Computed values

Task: estimate the DFT-HSE06 result for Cd on Ga's site next to interstitial Li in wurtzite GaN (P63mc) (charge +1, spin 1/2, about Cs symmetry, nucleus: Ga with 4 N at 1.94 Å, 1.94 Å from the atom with the most spin, mean of 2 alike) (remark: the isotropic part lacks core polarization).
Answer: ⁶⁹Ga A-tensor eigenvalue of least magnitude -96.0 MHz, ⁶⁹Ga A-tensor eigenvalue of intermediate magnitude -102 MHz and principal value of A(⁶⁹Ga) with the greatest magnitude -103 MHz